Simulation summary

Q: What does LDA give for rhombohedral Ga<sub>5</sub>PAsSb<sub>3</sub> (R3m)?
A: The average volume per atom is 25.0 Å^3/atom.

Task: estimate the PET-OMat-S (machine-learned potential) result for RuCo2NiSi8 (P4/mmm) (+3% biaxial strain in the (001) plane).
Answer: average volume per atom 13.9 Å^3/atom

Task: estimate the r2SCAN result for rhombohedral Hg<sub>7</sub>S<sub>4</sub>Te<sub>3</sub> (R3m).
Answer: average volume per atom 29.9 Å^3/atom

Task: estimate the r2SCAN+D3(BJ)-ATM result for monoclinic La<sub>2</sub>Y<sub>2</sub>TeSe<sub>3</sub>At<sub>4</sub> (Cm).
Answer: average volume per atom 38.3 Å^3/atom

Q: What does HSE12s give for triclinic CuNb<sub>2</sub>S<sub>5</sub>O (P1) (+4.5% [010] uniaxial strain)?
A: The average volume per atom is 22.0 Å^3/atom.

Q: What does PBEsol give for rhombohedral OsTlCl<sub>6</sub> (R-3m)?
A: The average volume per atom is 25.9 Å^3/atom.

Task: estimate the PET-MAD-S 1.6 (machine-learned potential) result for InAl3As2SbP (Pm).
Answer: average volume per atom 25.2 Å^3/atom

Q: What does PET-OMat-S (machine-learned potential) give for RbTlS (P3m1)?
A: The average volume per atom is 36.5 Å^3/atom.